Calculations on Ti(CH2)(CH3) on Al-terminated Al3Ti(110) with rev-vdW-DF2 yield a minimum Ti-Ti bond length between adsorbate and surface of 2.51 Å, a smallest bond length between Ti of the adsorbate and Al of the surface of 2.70 Å, a smallest bond length between C of the adsorbate and Al of the surface of 2.11 Å, a longest Ti–C bond in the adsorbed species of 2.25 Å, a longest C–H bond in the adsorbed species of 1.13 Å and a d_Ti–H of the adsorbed species of 2.08 Å.